Crystal  Case  Method  Remark  Initial-state chemical shift of the Ga 1s binding energy from its mean in the defect-free film [eV]  Initial-state Ga 1s core-level binding energy shift relative to the same atom in the defect-free structure [eV]
amorphous InGaZnO₄  Ga atom (bonded to 4 O; 3.18 Å from the defect) at interstitial H (charge -1; as H on metal; nearest metals Ga at 1.9 Å, In at 1.9 Å, Ga at 3.2 Å, Ga at 3.2 Å and Ga at 3.4 Å)  r²SCAN  not checked against measurements; a learned potential made the glass; usually not the lowest form at this charge; includes a lasting rearrangement of the glass; without the cell's charged background, about 0.2 eV higher per unit of positive charge; with the core hole its sign may differ  0.17  0.06